First-principles data

r2SCAN+rVV10 shifted to the HSE06 gap run on diindium pentatelluride(I) finished: computed excess of the optical onset over the energy gap = 0.36 eV, absorption threshold for vertical transitions at α = 10 μm⁻¹ = 1.89 eV, absorption coefficient at 589 nm from direct transitions = 30 per μm, photovoltaic efficiency limit of a 0.5 μm film from direct optical transitions = 21.7 %
r2SCAN run on Y-Ta-Sn compound YTa₆Sn₆ (space group P6/mmm, No. 191) finished: lightness (L*) = 75, a* = 2, CIELAB b* (+ yellow, − blue) = 3, chroma in the CIE L*a*b* colour space = 3
HSE06 run on Tl2Sn2Si2O7 (space group P-3m1) finished: computed band-gap energy = 3.03 eV
r2SCAN run on MnCu3Au2 (space group Fddd) finished: ⟨V_Bader⟩(Mn) = 10.8 Å³, ⟨V_Bader⟩(Cu) = 12.0 Å³, ⟨V_Bader⟩(Au) = 19.1 Å³
r2SCAN+rVV10 run on C₆H₄CuN₄O₂ (space group P2₁2₁2₁, No. 19) finished: Cu magnetic moment = 0.64 μ_B
r2SCAN run on GdPtP (gadolinium platinum phosphide) (space group P6̄m2, No. 187) finished: N(EF) = 0.28 per eV per atom
r2SCAN run on Fe-Ni-Pd compound FeNi₈Pd₃ (space group Pm, No. 6) finished: per-atom electron population of the occupied Fe(3d) states = 6.5, DOS-weighted average of E − EF over occupied Fe 3d states = -3.63 eV, per-atom electron population of the occupied Ni(3d) states = 8.8, DOS-weighted average of E − EF over occupied Ni 3d states = -2.13 eV, per-atom electron population of the occupied Pd(4d) states = 9.3, DOS-weighted average of E − EF over occupied Pd 4d states = -3.34 eV
r2SCAN run on Ba-Mg-In compound BaMg₃In₂ (space group C2/m, No. 12) finished: average QTAIM charge of Ba = 1.22 e, average QTAIM charge of Mg = 1.20 e, average QTAIM charge of In = -2.41 e
r2SCAN+rVV10 run on SnSbAs (space group P3m1) finished: PDOS(EF) of tin 5s orbitals per eV per atom of Sn = 0.058, PDOS(EF) of tin 5p orbitals per eV per atom of Sn = 0.45, PDOS(EF) of antimony 5s orbitals per eV per atom of Sb = 0.050, PDOS(EF) of antimony 5p orbitals per eV per atom of Sb = 0.59, PDOS(EF) of arsenic 4s orbitals per eV per atom of As = 0.069, PDOS(EF) of arsenic 4p orbitals per eV per atom of As = 0.34
r2SCAN+rVV10 run on AgInSnBr₆ (silver indium tin bromide) (space group P4₂nm, No. 102) finished: Sn-site Vzz = -1.90 ×10²¹ V/m², tin electric field gradient (EFG) asymmetry parameter = 0.21
r2SCAN run on spinel Lu₂MgS₄ finished: per-atom electron population of the occupied Lu(5d) states = 1.8, per-atom electron population of the occupied Lu(4f) states = 14, mean energy of the filled lutetium 4f states measured from the valence band edge = -3.56 eV, per-atom electron population of the occupied S(3p) states = 4.9, mean energy of the filled sulfur 3p states measured from the valence band edge = -1.87 eV
r2SCAN run on G-phase Ti₆Co₁₆Si₇ finished: net spin moment = 0.00 Bohr magnetons per atom